Relaxed structures from a DFT study of these cases:
- interstitial H in RuAl (Pm-3m)
- off-center H on Ru's site in RuAl (Pm-3m)
- H at a vacancy of Ru near Ru on Al's site in RuAl (Pm-3m)

They can include metastable forms and reference structures, such as a clean host or a free molecule. Learned potentials proposed many of the starting structures, and made any amorphous part.

A periodic cell (Al108HRu108), relaxed in r2SCAN:
217
Lattice="8.9509 8.9509 8.9509 -8.9509 8.9509 -8.9509 -8.9509 -8.9509 8.9509" pbc="T T T"
Ru -8.951 5.968 -5.966
Ru -8.951 8.936 -5.92
Al -10.442 4.475 -4.476
Al -7.46 4.475 -4.476
Al -4.475 4.475 -4.475
Al -7.444 7.448 -4.465
Al -4.473 7.457 -4.473
Al -4.472 10.442 -4.473
Ru -8.951 2.983 -2.984
Ru -2.985 2.986 -2.986
Ru -8.951 5.965 -2.982
Ru -5.966 5.966 -2.982
Ru -5.964 8.953 -2.981
Ru -2.982 8.95 -2.982
Ru -2.981 11.934 -2.982
Al -10.442 1.491 -1.492
Al -7.46 1.491 -1.492
Al -1.502 1.501 -1.493
Al -10.441 4.476 -1.492
Al -7.461 4.476 -1.492
Al -4.482 4.482 -1.498
Al -7.461 7.462 -1.494
Al -4.475 7.46 -1.492
Al -1.491 7.458 -1.491
Al -4.474 10.443 -1.491
Al -1.491 10.442 -1.491
Al -1.491 13.426 -1.491
Ru -11.933 0 -0.001
Ru -8.951 0 0
Ru -5.968 0 -0.001
Ru -11.931 2.986 -0.001
Ru -8.951 2.984 0.001
Ru -5.971 2.986 -0.001
Ru -3.001 3 -0.013
Ru 0 2.979 0.005
Ru -8.951 5.969 0
Ru -5.97 5.97 -0.001
Ru -2.985 5.969 -0.001
Ru 0 5.965 0.001
Ru 0 8.95 0
Ru -5.968 8.951 0
Ru -2.984 8.951 0.001
Ru -2.983 11.934 0.001
Ru 0 11.933 0
Ru 0 14.919 -0.001
Al -13.424 -1.493 1.492
Al -10.443 -1.491 1.492
Al -7.459 -1.491 1.492
Al -4.478 -1.493 1.492
H 0 0.628 1.492
Al -16.307 1.544 1.492
Al -13.419 1.495 1.492
Al -10.443 1.491 1.492
Al -7.459 1.491 1.492
Al -4.482 1.495 1.492
Al -1.595 1.544 1.492
Al -10.442 4.477 1.492
Al -7.46 4.477 1.492
Al -4.483 4.482 1.492
Al -1.496 4.475 1.492
Al -7.46 7.46 1.492
Al -4.476 7.459 1.492
Al -1.492 7.458 1.492
Al 1.492 7.458 1.492
Al -4.476 10.443 1.492
Al -1.491 10.442 1.492
Al 1.491 10.442 1.492
Al -1.49 13.426 1.492
Al 1.49 13.426 1.492
Ru -11.933 -2.984 2.984
Ru -8.951 -2.983 2.983
Ru -5.969 -2.984 2.984
Ru -14.912 -0.003 2.986
Ru -11.933 0 2.984
Ru -8.951 0 2.984
Ru -5.968 0 2.984
Ru -2.99 -0.003 2.986
Ru -11.931 2.986 2.985
Ru -8.951 2.984 2.983
Ru -5.971 2.986 2.985
Ru -3.001 3 2.997
Ru 0 2.979 2.979
Ru -8.951 5.969 2.984
Ru -5.97 5.97 2.985
Ru -2.985 5.969 2.984
Ru 0 5.965 2.982
Ru 2.985 5.969 2.984
Ru 0 8.95 2.983
Ru -5.968 8.951 2.983
Ru -2.984 8.951 2.983
Ru 2.984 8.951 2.983
Ru -2.983 11.934 2.983
Ru 0 11.933 2.984
Ru 2.983 11.934 2.983
Al -10.442 -4.476 4.475
Al -7.46 -4.476 4.475
Al -4.476 -4.476 4.476
Al -10.443 -1.491 4.475
Al -7.459 -1.491 4.475
Al -4.478 -1.494 4.478
Al -1.507 -1.503 4.485
Al -10.442 1.491 4.476
Al -7.46 1.491 4.476
Al -4.479 1.491 4.478
Al -1.502 1.501 4.477
Al 1.502 1.501 4.477
Al -10.441 4.476 4.476
Al -7.461 4.476 4.476
Al -4.482 4.482 4.481
Al -1.488 4.476 4.476
Al 1.488 4.476 4.476
Al 4.482 4.482 4.481
Al -7.461 7.462 4.478
Al -4.475 7.46 4.475
Al -1.491 7.458 4.474
Al 1.491 7.458 4.474
Al 4.475 7.46 4.475
Al -4.474 10.443 4.474
Al -1.491 10.442 4.475
Al 1.491 10.442 4.475
Al 4.474 10.443 4.474
Ru -5.965 -5.965 5.965
Ru -11.933 -2.983 5.967
Ru -8.951 -2.983 5.966
Ru -5.969 -2.983 5.967
Ru -2.984 -2.985 5.969
Ru -8.951 0 5.967
Ru -5.969 0 5.969
Ru -2.987 0.002 5.97
Ru 0 0.003 5.959
Ru -8.951 2.983 5.968
Ru -5.97 2.983 5.969
Ru -2.985 2.986 5.969
Ru 0 2.982 5.969
Ru 2.985 2.986 5.969
Ru -8.951 5.965 5.966
Ru -5.966 5.966 5.965
Ru -2.982 5.967 5.967
Ru 0 5.968 5.968
Ru 2.982 5.967 5.967
Ru 5.966 5.966 5.965
Ru -5.964 8.953 5.965
Ru -2.982 8.95 5.966
Ru 0 8.95 5.967
Ru 2.982 8.95 5.966
Ru 5.964 8.953 5.965
Ru -2.981 11.934 5.966
Ru 2.981 11.934 5.966
Al -7.444 7.448 7.449
Al 7.444 7.448 7.449
Al -7.449 -7.45 7.458
Al -10.439 -4.475 7.458
Al -7.463 -4.475 7.458
Al -4.469 -4.469 7.453
Al -7.46 -1.493 7.46
Al -4.476 -1.491 7.459
Al -1.489 -1.489 7.457
Al -7.46 1.491 7.46
Al -4.477 1.492 7.46
Al -1.492 1.491 7.459
Al 1.492 1.491 7.459
Al -7.46 4.475 7.46
Al -4.475 4.475 7.459
Al -1.491 4.475 7.459
Al 1.491 4.475 7.459
Al 4.475 4.475 7.459
Al -4.473 7.457 7.457
Al -1.492 7.459 7.46
Al 1.492 7.459 7.46
Al 4.473 7.457 7.457
Al -4.472 10.442 7.457
Al 4.472 10.442 7.457
Ru -5.95 -5.951 8.938
Ru -8.951 8.936 8.904
Ru -5.961 8.948 8.948
Ru 5.961 8.948 8.948
Ru -5.966 -2.982 8.95
Ru -2.981 -2.98 8.95
Ru -5.967 0 8.951
Ru -2.983 0 8.951
Ru 0 0.001 8.951
Ru -5.968 2.983 8.952
Ru -2.983 2.983 8.951
Ru 0 2.983 8.952
Ru 2.983 2.983 8.951
Ru -5.963 5.963 8.95
Ru -2.982 5.966 8.951
Ru 0 5.967 8.951
Ru 2.982 5.966 8.951
Ru 5.963 5.963 8.95
Al -7.455 -4.475 10.443
Al -4.468 -4.469 10.443
Al -4.475 -1.492 10.443
Al -1.491 -1.491 10.443
Al -4.475 1.492 10.443
Al -1.492 1.492 10.443
Al 1.492 1.492 10.443
Al -4.473 4.473 10.443
Al -1.491 4.475 10.443
Al 1.491 4.475 10.443
Al 4.473 4.473 10.443
Al -7.445 7.446 10.443
Al 7.445 7.446 10.443
Ru -5.95 -5.951 11.948
Ru -2.981 -2.98 11.935
Ru -2.983 0 11.934
Ru 0 0.001 11.934
Ru -2.983 2.983 11.935
Ru 0 2.983 11.934
Ru 2.983 2.983 11.935
Ru -5.963 5.963 11.935
Ru 5.963 5.963 11.935
Al -1.489 -1.489 13.429
Al -1.492 1.491 13.427
Al 1.492 1.491 13.427
Ru 0 0.003 14.927
Ru 0 2.982 14.917

A periodic cell (Al108HRu107), relaxed in r2SCAN:
216
Lattice="8.9509 8.9509 8.9509 -8.9509 8.9509 -8.9509 -8.9509 -8.9509 8.9509" pbc="T T T"
Al -7.453 7.463 -7.453
Al -7.437 10.448 -7.437
Ru -8.951 5.982 -5.981
Ru -5.964 5.965 -5.964
Ru -8.951 8.947 -5.957
Ru -5.977 8.948 -5.977
Al -10.437 4.48 -4.479
Al -7.465 4.48 -4.479
Al -4.476 4.478 -4.476
Al -7.452 7.452 -4.47
Al -4.476 7.462 -4.476
Al -7.45 10.447 -4.47
Al -4.477 10.437 -4.477
Ru -11.932 2.985 -2.987
Ru -8.951 2.983 -2.985
Ru -5.97 2.985 -2.987
Ru -2.991 2.991 -2.991
Ru -8.951 5.967 -2.982
Ru -5.965 5.966 -2.981
Ru -2.982 5.964 -2.982
Ru -5.965 8.95 -2.979
Ru -2.982 8.951 -2.982
Ru -2.985 11.936 -2.985
Al -13.427 4.472 -1.485
Al -10.443 4.475 -1.493
Al -7.459 4.475 -1.493
Al -4.475 4.472 -1.485
Al -1.491 4.468 -1.491
Al -7.461 7.461 -1.492
Al -4.472 7.456 -1.49
Al -1.49 7.459 -1.49
Al -7.46 10.44 -1.491
Al -4.473 10.444 -1.492
Al -1.491 10.448 -1.491
Al -1.496 13.43 -1.496
Ru -11.932 0.001 0
Ru -8.951 -0.001 0
Ru -5.969 0.001 0
H 0 1.298 0
Ru 0 2.935 0
Ru -14.92 2.963 0
Ru -11.929 2.983 0
Ru -8.951 2.986 0
Ru -5.972 2.983 0
Ru -2.982 2.963 0
Ru -8.951 5.964 0
Ru -5.968 5.967 0
Ru -2.979 5.964 0
Ru 0 5.965 0
Ru -5.963 8.95 0
Ru -2.983 8.953 0
Ru 0 8.962 0
Ru -2.984 11.936 0
Ru 0 11.941 0
Ru 0 14.932 0
Al -13.421 -1.499 1.499
Al -10.443 -1.49 1.49
Al -7.458 -1.49 1.49
Al -4.481 -1.499 1.499
Al -1.498 -1.488 1.498
Al -13.421 1.496 1.501
Al -10.442 1.489 1.491
Al -7.46 1.489 1.491
Al -4.481 1.496 1.501
Al -1.514 1.497 1.514
Al -13.427 4.472 1.485
Al -10.443 4.475 1.493
Al -7.459 4.475 1.493
Al -4.475 4.472 1.485
Al -1.491 4.468 1.491
Al 1.491 4.468 1.491
Al -7.461 7.461 1.492
Al -4.472 7.456 1.49
Al -1.49 7.459 1.49
Al 1.49 7.459 1.49
Al -7.46 10.44 1.491
Al -4.473 10.444 1.492
Al -1.491 10.448 1.491
Al 1.491 10.448 1.491
Al -1.496 13.43 1.496
Al 1.496 13.43 1.496
Ru -11.932 -2.985 2.986
Ru -8.951 -2.984 2.983
Ru -5.969 -2.985 2.986
Ru -2.987 -2.986 2.987
Ru -11.93 -0.001 2.986
Ru -8.951 -0.001 2.988
Ru -5.972 -0.001 2.986
Ru -2.974 -0.003 2.974
Ru -11.932 2.985 2.987
Ru -8.951 2.983 2.985
Ru -5.97 2.985 2.987
Ru -2.991 2.991 2.991
Ru 0 2.963 2.982
Ru 2.991 2.991 2.991
Ru -8.951 5.967 2.982
Ru -5.965 5.966 2.981
Ru -2.982 5.964 2.982
Ru 0 5.964 2.979
Ru 2.982 5.964 2.982
Ru -5.965 8.95 2.979
Ru -2.982 8.951 2.982
Ru 0 8.953 2.983
Ru 2.982 8.951 2.982
Ru -2.985 11.936 2.985
Ru 0 11.936 2.984
Ru 2.985 11.936 2.985
Al -4.474 -4.473 4.474
Al -10.441 -1.495 4.479
Al -7.461 -1.495 4.479
Al -4.475 -1.489 4.475
Al -1.499 -1.499 4.481
Al -10.443 1.493 4.477
Al -7.459 1.493 4.477
Al -4.474 1.487 4.474
Al -1.501 1.496 4.481
Al -10.437 4.48 4.479
Al -7.465 4.48 4.479
Al -4.476 4.478 4.476
Al -1.485 4.472 4.475
Al 1.485 4.472 4.475
Al 4.476 4.478 4.476
Al -7.452 7.452 4.47
Al -4.476 7.462 4.476
Al -1.49 7.456 4.472
Al 1.49 7.456 4.472
Al 4.476 7.462 4.476
Al -7.45 10.447 4.47
Al -4.477 10.437 4.477
Al -1.492 10.444 4.473
Al 1.492 10.444 4.473
Al 4.477 10.437 4.477
Ru -5.96 -5.96 5.96
Ru -8.951 -2.987 5.972
Ru -5.969 -2.987 5.969
Ru -2.986 -2.985 5.969
Ru -8.951 0.003 5.968
Ru -5.968 0 5.968
Ru -2.986 -0.001 5.972
Ru 0 0.001 5.969
Ru -8.951 2.985 5.967
Ru -5.966 2.985 5.966
Ru -2.987 2.985 5.97
Ru 0 2.983 5.972
Ru 2.987 2.985 5.97
Ru -8.951 5.982 5.981
Ru -5.964 5.965 5.964
Ru -2.981 5.966 5.965
Ru 0 5.967 5.968
Ru 2.981 5.966 5.965
Ru 5.964 5.965 5.964
Ru -8.951 8.947 5.957
Ru -5.977 8.948 5.977
Ru -2.979 8.95 5.965
Ru 0 8.95 5.963
Ru 2.979 8.95 5.965
Ru 5.977 8.948 5.977
Al -7.437 10.448 7.437
Al -4.47 10.447 7.45
Al 4.47 10.447 7.45
Al 7.437 10.448 7.437
Al -7.459 -4.483 7.459
Al -7.46 -1.492 7.46
Al -4.479 -1.495 7.461
Al -1.49 -1.49 7.458
Al -7.46 1.497 7.46
Al -4.477 1.493 7.459
Al -1.491 1.489 7.46
Al -7.455 4.479 7.455
Al -4.479 4.48 7.465
Al -1.493 4.475 7.459
Al 1.493 4.475 7.459
Al 4.479 4.48 7.465
Al -7.453 7.463 7.453
Al -4.47 7.452 7.452
Al -1.492 7.461 7.461
Al 1.492 7.461 7.461
Al 4.47 7.452 7.452
Al 7.453 7.463 7.453
Al -1.491 10.44 7.46
Al 1.491 10.44 7.46
Ru -5.972 -2.987 8.951
Ru -2.983 -2.984 8.951
Ru -5.968 0.003 8.951
Ru -2.988 -0.001 8.951
Ru 0 -0.001 8.951
Ru -5.967 2.985 8.951
Ru -2.985 2.983 8.951
Ru 0 2.986 8.951
Ru 2.985 2.983 8.951
Ru -5.981 5.982 8.951
Ru -2.982 5.967 8.951
Ru 0 5.964 8.951
Ru 2.982 5.967 8.951
Ru 5.981 5.982 8.951
Ru -5.957 8.947 8.951
Ru 5.957 8.947 8.951
Al -4.479 -1.495 10.441
Al -1.49 -1.49 10.443
Al -4.477 1.493 10.443
Al -1.491 1.489 10.442
Al -4.479 4.48 10.437
Al -1.493 4.475 10.443
Al 1.493 4.475 10.443
Al 4.479 4.48 10.437
Ru -2.986 -2.985 11.932
Ru -2.986 -0.001 11.93
Ru 0 0.001 11.932
Ru -2.987 2.985 11.932
Ru 0 2.983 11.929
Ru 2.987 2.985 11.932
Al -1.499 -1.499 13.421
Al -1.501 1.496 13.421
Al -1.485 4.472 13.427
Al 1.485 4.472 13.427
Ru 0 2.963 14.92

A periodic cell (Al107HRu108), relaxed in r2SCAN:
216
Lattice="8.9509 8.9509 8.9509 -8.9509 8.9509 -8.9509 -8.9509 -8.9509 8.9509" pbc="T T T"
Ru -8.955 5.979 -5.96
Ru -8.965 8.911 -5.964
Ru -5.99 8.977 -5.986
Al -7.455 4.483 -4.482
Al -4.486 4.482 -4.483
Al -4.46 7.443 -4.46
Al -7.462 7.451 -4.454
Al -4.468 10.451 -4.459
Al -7.435 10.448 -4.338
Ru -14.91 2.976 -2.953
Ru -8.949 2.985 -2.986
Ru -8.951 5.959 -2.974
Ru -5.968 5.964 -2.978
Ru -5.952 8.938 -2.974
Ru -2.982 8.953 -2.979
Ru -2.977 11.936 -2.976
Ru -5.948 11.95 -2.971
Al -10.446 1.5 -1.498
Al -7.462 1.49 -1.49
Al -4.475 1.49 -1.491
Al -10.448 4.471 -1.484
Al -7.458 4.471 -1.487
Al -4.477 4.476 -1.492
Al -1.505 4.489 -1.507
Al -7.457 7.457 -1.486
Al -4.471 7.454 -1.484
Al -1.493 7.46 -1.492
Al -7.456 10.442 -1.485
Al -4.472 10.441 -1.485
Al -1.488 10.442 -1.488
Al -1.486 13.433 -1.484
Ru -8.957 0.001 0
Ru -5.969 0 -0.001
Ru -11.974 2.973 -0.007
Ru -8.956 2.982 0
Ru -5.966 2.982 0
Ru -2.978 2.987 -0.008
Ru -8.95 5.964 0.004
Ru -5.967 5.963 0.006
Ru -2.984 5.968 0.004
Ru -5.965 8.95 0.007
Ru -2.979 8.95 0.006
Ru 0.001 8.949 0
Ru -2.98 11.934 0.005
Ru 0.001 11.939 0.001
Ru -16.201 1.337 1.212
Al -10.446 -1.495 1.501
Al -7.463 -1.488 1.489
Al -4.474 -1.488 1.489
Al -13.413 1.488 1.488
Al -10.451 1.498 1.497
Al -7.463 1.49 1.489
Al -4.469 1.49 1.491
Al -1.515 1.493 1.492
Al -10.452 4.466 1.486
Al -7.46 4.471 1.493
Al -4.471 4.47 1.494
Al -1.487 4.47 1.486
Al 1.493 4.493 1.492
Al -7.457 7.46 1.496
Al -4.477 7.46 1.497
Al -1.485 7.454 1.494
Al -7.457 10.441 1.496
Al -4.476 10.441 1.496
Al -1.488 10.443 1.493
Al -1.482 13.436 1.487
Al 1.484 13.435 1.498
H 0.921 1.408 2.863
Ru 0.065 2.934 2.921
Ru -8.951 -2.984 2.985
Ru -5.969 -2.982 2.981
Ru -14.918 -2.949 2.973
Ru -11.97 -0.002 2.974
Ru -8.956 0.003 2.982
Ru -5.967 0.002 2.982
Ru -2.979 -0.007 2.989
Ru -14.911 2.974 2.98
Ru -11.943 2.987 2.99
Ru -8.955 2.983 2.984
Ru -5.965 2.98 2.981
Ru -2.973 2.983 2.986
Ru -8.954 5.964 2.981
Ru -5.967 5.965 2.981
Ru -2.979 5.961 2.982
Ru 0.001 5.951 2.984
Ru 2.988 5.962 2.988
Ru 0.004 8.947 2.98
Ru 2.982 8.949 2.982
Ru -5.967 8.951 2.989
Ru -2.981 8.95 2.981
Ru -2.98 11.937 2.981
Ru 0.001 11.936 2.983
Ru 2.981 11.938 2.982
Al -7.454 -4.481 4.48
Al -4.482 -4.479 4.478
Al -10.45 -1.48 4.468
Al -7.459 -1.486 4.47
Al -4.478 -1.49 4.474
Al -1.505 -1.506 4.494
Al -10.45 1.486 4.47
Al -7.46 1.493 4.473
Al -4.473 1.493 4.473
Al -1.488 1.492 4.478
Al -10.444 4.471 4.472
Al -7.455 4.475 4.474
Al -4.478 4.474 4.474
Al -1.477 4.461 4.461
Al 1.497 4.465 4.474
Al -4.466 7.449 4.471
Al -7.467 7.452 4.475
Al -1.488 7.459 4.472
Al 1.49 7.455 4.472
Al 4.474 7.46 4.474
Al -1.49 10.437 4.474
Al 1.491 10.443 4.473
Al 4.47 10.442 4.47
Al -4.468 10.451 4.476
Al -1.486 13.428 4.471
Ru -8.96 -5.958 5.97
Ru -11.934 -2.984 5.965
Ru -8.955 -2.973 5.956
Ru -5.97 -2.976 5.96
Ru -2.978 -2.98 5.961
Ru -8.949 0.002 5.967
Ru -5.968 0.004 5.965
Ru -2.988 0.003 5.972
Ru -0.01 -0.011 5.978
Ru -8.953 2.982 5.966
Ru -5.968 2.982 5.966
Ru -2.98 2.983 5.964
Ru -0.009 2.992 5.969
Ru -8.954 5.96 5.958
Ru -5.964 5.974 5.973
Ru -2.973 5.957 5.956
Ru 0.002 5.962 5.963
Ru 2.982 5.969 5.969
Ru -8.941 8.945 5.996
Ru -5.962 8.946 5.961
Ru -2.989 8.946 5.972
Ru 0.002 8.951 5.966
Ru 2.98 8.95 5.965
Ru 5.961 8.953 5.962
Ru -2.974 11.938 5.956
Ru 2.982 11.933 5.966
Ru 5.958 11.937 5.957
Al -7.473 -4.454 7.436
Al -4.442 -4.439 7.423
Al -7.455 7.445 7.441
Al -4.466 7.45 7.447
Al 7.432 7.434 7.431
Al -4.457 10.437 7.438
Al -7.456 -1.494 7.461
Al -4.477 -1.492 7.46
Al -1.496 -1.496 7.467
Al -7.457 1.495 7.462
Al -4.479 1.497 7.462
Al -1.492 1.494 7.462
Al -7.467 4.479 7.453
Al -4.467 4.475 7.451
Al -1.496 4.48 7.467
Al 1.49 4.476 7.462
Al 4.482 4.482 7.468
Al -1.49 7.45 7.45
Al 1.488 7.462 7.462
Al 4.475 7.46 7.46
Ru -8.953 -5.964 8.929
Ru -5.964 -5.96 8.941
Ru -8.954 -2.99 8.943
Ru -5.964 -2.997 8.947
Ru -5.967 0.002 8.95
Ru -8.938 6.006 8.944
Ru -5.963 5.967 8.946
Ru -2.995 5.978 8.95
Ru -2.982 8.945 8.945
Ru 5.978 8.949 8.946
Ru -8.942 -8.938 8.953
Ru -2.982 -2.98 8.956
Ru -2.984 0.003 8.953
Ru 0 0 8.953
Ru -5.969 2.99 8.951
Ru -2.985 2.983 8.953
Ru 0.001 2.983 8.951
Ru 2.985 2.984 8.954
Ru 0.001 5.968 8.953
Ru 2.98 5.968 8.953
Ru 5.963 5.964 8.953
Al -7.458 -1.498 10.44
Al -4.48 -1.494 10.44
Al -1.488 -1.488 10.442
Al -7.457 1.494 10.439
Al -4.48 1.495 10.441
Al -1.491 1.493 10.444
Al -1.494 4.477 10.438
Al 1.491 4.475 10.444
Al 4.473 4.473 10.443
Al 7.439 7.441 10.442
Al -7.453 7.453 10.438
Al -4.469 7.452 10.443
Al -4.463 -4.461 10.459
Al -4.473 4.479 10.452
Ru -2.976 -2.976 11.936
Ru -2.985 0.002 11.932
Ru 0.001 0.001 11.937
Ru -2.984 2.983 11.936
Ru -0.001 2.985 11.937
Ru 2.984 2.983 11.938
Ru -2.98 5.963 11.936
Ru 5.959 5.96 11.936
Al -4.469 -4.469 13.429
Al -1.488 -1.484 13.43
Al -1.487 1.487 13.431
Al 1.485 1.5 13.43
Al -1.492 4.475 13.424
Ru -2.987 -2.989 14.911
Al -1.509 1.503 16.39
Al 1.491 1.493 16.374

A periodic cell (Al107HRu108, net moment 3.5 μB), relaxed in r2SCAN:
216
Lattice="8.9509 8.9509 8.9509 -8.9509 8.9509 -8.9509 -8.9509 -8.9509 8.9509" pbc="T T T"
Ru -8.886 8.999 -8.886
Ru -8.957 5.968 -5.962
Ru -5.961 5.968 -5.962
Ru -8.873 8.982 -6.039
Ru -6.045 8.982 -6.039
Al -10.445 4.472 -4.473
Al -7.459 4.475 -4.474
Al -4.473 4.472 -4.473
Al -7.459 7.447 -4.469
Al -10.425 7.473 -4.492
Al -4.493 7.473 -4.492
Al -4.488 10.437 -4.489
Ru -11.939 2.984 -2.979
Ru -8.951 2.982 -2.982
Ru -5.967 2.982 -2.982
Ru -2.979 2.984 -2.979
Ru -8.955 5.966 -2.984
Ru -5.963 5.966 -2.984
Ru -2.983 5.966 -2.983
Ru -5.966 8.949 -2.995
Ru -2.99 8.952 -2.99
Ru -2.988 11.933 -2.987
Al -13.436 1.493 -1.485
Al -10.447 1.491 -1.489
Al -7.459 1.492 -1.486
Al -4.471 1.491 -1.489
Al -10.444 4.474 -1.491
Al -7.459 4.474 -1.49
Al -4.475 4.474 -1.491
Al -7.459 7.46 -1.497
Al -4.475 7.46 -1.493
Al -1.496 7.463 -1.495
Al -4.478 10.442 -1.495
Al -1.493 10.442 -1.493
Al -1.496 13.421 -1.496
Ru -8.956 0 0.001
Ru -5.962 0 0.001
Ru -11.943 2.987 -0.002
Ru -8.955 2.983 0.002
Ru -5.963 2.983 0.002
Ru -2.976 2.987 -0.002
Ru -8.95 5.968 0
Ru -5.968 5.968 0
Ru -2.981 5.964 -0.002
Ru -0.005 5.964 -0.006
Ru 0 8.948 -0.001
Ru -5.968 8.952 -0.005
Ru -2.985 8.953 0
Ru -2.986 11.932 0.001
Ru 0 11.938 -0.001
Ru -0.008 14.919 -0.009
Ru -14.983 0.048 0.065
Al -10.448 -1.491 1.491
Al -7.459 -1.487 1.492
Al -4.471 -1.491 1.491
Al -13.391 1.498 1.498
Al -10.45 1.491 1.493
Al -7.459 1.49 1.49
Al -4.468 1.491 1.493
Al -1.528 1.498 1.498
Al -10.446 4.475 1.492
Al -7.459 4.473 1.49
Al -4.472 4.475 1.492
Al -1.487 4.473 1.488
Al 1.492 4.562 1.501
Al -7.459 7.463 1.491
Al -4.476 7.46 1.49
Al -1.492 7.459 1.49
Al 1.492 7.458 1.492
Al -7.459 10.441 1.493
Al -4.481 10.442 1.492
Al -1.489 10.443 1.491
Al 1.492 10.444 1.491
Al -1.493 13.426 1.491
Al -1.493 16.404 1.491
H 1.492 2.582 1.962
Ru -14.948 2.948 2.938
Ru 0.03 2.948 2.938
Ru -11.937 -2.983 2.987
Ru -8.951 -2.982 2.983
Ru -5.967 -2.982 2.983
Ru -2.982 -2.983 2.987
Ru -11.945 -0.004 2.986
Ru -8.955 0 2.983
Ru -5.963 0 2.983
Ru -2.974 -0.004 2.986
Ru -11.943 2.989 2.989
Ru -8.953 2.983 2.983
Ru -5.965 2.983 2.983
Ru -2.975 2.989 2.989
Ru -8.95 5.967 2.982
Ru -5.968 5.967 2.982
Ru -2.982 5.968 2.984
Ru -0.008 5.972 2.992
Ru 2.992 5.972 2.992
Ru -5.968 8.95 2.988
Ru 0 8.949 2.984
Ru 2.984 8.949 2.984
Ru -2.984 8.952 2.982
Ru -2.985 11.933 2.983
Ru 0 11.938 2.983
Ru 2.984 11.938 2.983
Al -10.443 -4.476 4.475
Al -7.459 -4.474 4.477
Al -4.475 -4.476 4.475
Al -10.444 -1.491 4.476
Al -7.459 -1.49 4.475
Al -4.474 -1.491 4.476
Al -10.446 1.492 4.473
Al -7.459 1.49 4.472
Al -4.472 1.492 4.473
Al -1.479 1.486 4.462
Al 1.492 1.506 4.511
Al -10.443 4.476 4.476
Al -7.459 4.476 4.476
Al -4.475 4.476 4.476
Al -1.482 4.47 4.466
Al 1.492 4.475 4.473
Al 4.466 4.47 4.466
Al -7.459 7.458 4.478
Al -4.473 7.458 4.474
Al -1.497 7.465 4.481
Al 1.492 7.46 4.478
Al 4.48 7.465 4.481
Al -7.459 10.44 4.481
Al -4.477 10.443 4.477
Al -1.493 10.443 4.476
Al 1.492 10.444 4.473
Al 4.476 10.443 4.476
Ru -8.954 -5.964 5.973
Ru -5.964 -5.964 5.973
Ru -8.955 -2.984 5.968
Ru -5.963 -2.984 5.968
Ru -2.984 -2.985 5.968
Ru -8.951 0.001 5.967
Ru -5.967 0.001 5.967
Ru -2.978 0.001 5.961
Ru -0.001 -0.002 5.956
Ru -8.951 2.981 5.965
Ru -5.968 2.981 5.965
Ru -2.979 2.982 5.964
Ru -0.005 2.989 5.963
Ru 2.989 2.989 5.963
Ru -8.954 5.968 5.969
Ru -5.964 5.968 5.969
Ru -2.985 5.968 5.969
Ru -0.001 5.968 5.967
Ru 2.985 5.968 5.967
Ru 5.969 5.968 5.969
Ru -5.961 8.944 5.974
Ru -2.989 8.952 5.972
Ru 0 8.953 5.969
Ru 2.983 8.953 5.969
Ru 5.973 8.952 5.972
Al -7.459 10.434 7.405
Al -10.433 -7.458 7.466
Al -10.423 -4.494 7.477
Al -7.459 -4.469 7.452
Al -4.495 -4.494 7.477
Al -7.459 -1.493 7.458
Al -4.472 -1.488 7.456
Al -1.492 -1.491 7.458
Al -7.459 1.491 7.462
Al -4.474 1.491 7.458
Al -1.489 1.491 7.456
Al 1.492 1.493 7.451
Al -7.459 4.475 7.457
Al -4.471 4.47 7.455
Al -1.493 4.476 7.46
Al 1.492 4.476 7.456
Al 4.476 4.476 7.46
Al -7.459 7.455 7.457
Al -4.49 7.474 7.475
Al -1.494 7.46 7.46
Al 1.492 7.461 7.462
Al 4.477 7.46 7.46
Al 7.473 7.474 7.475
Ru -5.962 -2.987 8.945
Ru -2.987 -2.987 8.948
Ru 0.001 0.001 8.946
Ru -5.967 2.987 8.95
Ru 0.002 2.983 8.949
Ru 2.982 2.983 8.949
Ru -5.959 5.968 8.942
Ru -2.985 5.967 8.948
Ru 5.969 5.967 8.948
Ru -2.996 8.949 8.949
Ru 5.979 8.949 8.949
Ru -8.876 -6.026 8.997
Ru -6.042 -6.026 8.997
Ru -5.967 -0.003 8.95
Ru -2.982 0.002 8.951
Ru -2.982 2.981 8.951
Ru 0 5.968 8.952
Ru 2.983 5.968 8.952
Al -4.48 -4.478 10.439
Al -4.475 -1.492 10.441
Al -1.491 -1.491 10.441
Al -4.479 1.492 10.442
Al -1.487 1.491 10.443
Al -7.459 4.479 10.441
Al -4.474 4.475 10.442
Al -1.491 4.475 10.444
Al 1.492 4.473 10.444
Al 4.475 4.475 10.444
Al -7.459 7.387 10.432
Al -4.474 7.453 10.442
Ru -2.986 -2.983 11.935
Ru -2.983 0.002 11.933
Ru 0 -0.001 11.938
Ru -2.983 2.982 11.934
Ru 0.001 2.983 11.939
Ru 2.982 2.983 11.939
Al -1.494 -1.493 13.425
Al -1.49 1.492 13.428
Ru -0.006 -0.007 14.924
